DFT results

According to LDA, CaIn2Te4 in I4/m has a θD from elastic constants of 147.3 K. At the HSE06 level, Ge2SiSn3 in #119 shows a volume of 28.2 Å³ per atom. According to r2SCAN, Mo6Ti in #166 (cell parameters taken from VMo6) has an electron-phonon resistivity at 300 K of 6.3 micro-ohm cm. At the r2SCAN level, Heusler Co2FeSi (ε_[001] = -2.4%, uniaxial) shows a volume of 10.9 Å³ per atom. According to r2SCAN, BaCa2Nb2O9Sr in #164 has a D_calc of 4.473 g/cm3, a mean nearest-neighbour distance of 2.101 Å, a length of lattice vector a of 5.794 Å, a length of lattice vector c of 8.108 Å, a mean interatomic distance between barium and its 9 nearest neighbouring atoms of 2.874 Å and a mean interatomic distance between calcium and its 9 nearest neighbouring atoms of 2.766 Å. At the optB88-vdW level, Ge2NbW in #187 shows a volume of 17.0 Å³ per atom. At the r2SCAN level, CdPb3Te4 in #12 shows a length of lattice vector a of 15.04 Å, a lattice parameter b of 4.541 Å, a length of lattice vector c of 7.876 Å, a D_calc of 7.798 g/cm3, a mean nearest-neighbour distance of 3.144 Å and a β (conventional cell) of 99.86 degrees. According to PBEsol+SOC, Fe2InSc in #225 has a calculated energy band gap of 0.00 eV. According to PBEsol, F6HSiTl in #1 has a lowest ω_opt(Γ) (< 0 if imaginary) of 39.46 cm^-1, a mean electronic dielectric constant ε∞ of 2.068 and an orientationally averaged refractive index in the long-wavelength limit of 1.438. According to PBEsol, Be2Hg2MgS5 in #44 has a ΔHf of -0.72 eV per atom. According to PBEsol, B2CPt2Y in #139 has a near-Fermi-level density of states (DOS, window half-width ≈ 0.2 eV) of 0.359 states/eV per atom, a G_VRH of 89.01 GPa, a Young's modulus (Voigt–Reuss–Hill average) of 235.6 GPa, an elastic modulus C11 of 326.8 GPa, an elastic modulus C12 of 193.7 GPa and an elastic modulus C13 of 142.8 GPa. At the OFR2 level, HfNb2TaC4 in Pmm2 shows a near-Fermi-level density of states (DOS, window half-width ≈ 0.2 eV) of 0.328 states/eV per atom.